First-principles data

We ran r2SCAN on SrIrF6·2H2O in P2_1/c and found that its principal component of the electric field gradient at the strontium site is 3.20 ×10²¹ V/m², its Sr-site field-gradient asymmetry parameter is 0.34, its abs(CQ) for Sr is 23.6 MHz and its max. NQR freq. (Sr) is 3.90 MHz.